[r2SCAN] Sr2LaNbO6 [C2/m]: bulk modulus = 132 GPa
[r2SCAN] AlMo5V6 [Immm]: bulk modulus = 221 GPa